With r2SCAN+rVV10, we obtain for orthorhombic CaSiO₂(OH)₂ (Fdd2) a theoretical min. direct gap of 6.06 eV.
Calculations on Na2BeSiO4 (I-4) with DFT-r2SCAN yield a formation energy of -2.7 eV per atom.
Calculations on orthorhombic LaBiS₂Cl₂ (Pmn2₁) with DFT-HSE06 yield a theoretical band gap of 2.4 eV.
With DFT-r2SCAN, we obtain for KAl(CN2)2 (I4/mcm) a formation energy of -0.6 eV per atom.